DFT results

At the HSE06+BSE level, trigonal ordered Mg0.5Zn0.5O in P3m1 ((3,3) superlattice) shows a RI at 589 nm (incl. excitons) of 1.976.
According to HSE06+BSE, cubic CaO3Zr in Pm-3m has a RI at 589 nm (incl. excitons) of 2.218. Experiment gives CaO3Zr (orthorhombic perovskite, Pnma) a refractive index of 2.06 (at 589 nm, greatest principal value).
At the HSE06+BSE level, orthorhombic AlRbS2 in Ama2 shows a RI at 589 nm (incl. excitons) of 1.987.
At the HSE06+BSE level, tetragonal GeHfO4 in I41/amd shows a RI at 589 nm (incl. excitons) of 2.052.